Computed values

At the DD-r²SCAN level, the As_Si-Cl_C complex in 4H-carborundum (h site of Si, k site of C, net magnetization 0 μB in the +2 charge state and 1 μB in the +1 charge state, +1 charge state in a metastable structure) (remark: such barriers missed their lab check, and real ones can be far lower) shows a ΔE_b for hole capture, q = +1 (classical, from potential energy curves along the configuration coordinate) of 2.02 eV and a Marcus barrier height for hole trapping at the defect with charge +1 of 1.39 eV. At the r2SCAN meta-GGA level, the point defect Os_Ti in rutile (titanium(IV) oxide) (total magnetization (μB): 1 for q = -1, 0 for q = -2) (remark: the spin is unsure; depends on the cell's size; the host also self-traps holes; such barriers missed their lab check, and real ones can be far lower) shows a ΔE_b for hole capture, q = -2 (classical, from potential energy curves along the configuration coordinate) of 2.36 eV and a Marcus barrier height for hole trapping at the defect with charge -2 of 1.91 eV.